r2SCAN run on NbRuAu in Cmcm finished: lattice constant a = 3.088 Å, lattice constant b = 14.45 Å, lattice constant c = 4.390 Å, density = 13.26 g/cm³, mean distance to the nearest neighbour = 2.715 Å, shortest distance between two atoms = 2.692 Å
SevenNet-l3i5 (machine-learned potential) run on orthorhombic Co4In3Sn4Pb in Amm2, no. 38 finished: transverse speed of sound in a polycrystal = 1.589 km/s, elastic Debye temperature = 199.9 K
PBEsol run on CoPtSe4 in P2/m, sheet, 1 layer (remark: doubtful: it includes the strain energy of another functional's geometry) finished: formation energy = -0.26 eV/atom
HSE06 run on AgInSe2 in R-3m, Sc substituting for Ag, 1 in 7 finished: density of states within about 0.4 eV of the Fermi level = 0.141 states/eV per atom
r2SCAN run on ScRuGa in P-62m, neutral Ga-on-Sc antisite, 27-atom cell finished: density of states within about 0.4 eV of the Fermi level = 0.486 states/eV per atom
r2SCAN run on Y5Ir2, (001) film, approx. thickness 7 Å, Co instead of the outermost Ir finished: density of states within about 0.2 eV of the Fermi level = 1.032 states/eV per atom
r2SCAN+SOC run on tetragonal Pb2CdSnTe4 in P4mm, no. 99 finished: density of states within about 0.4 eV of the Fermi level = 0.133 states/eV per atom
PBEsol run on (110)-oriented orthorhombic Fe4PdNi5 surface in Pmmm, no. 47, 4.1 Å thick layer finished: calculated band gap = 0.00 eV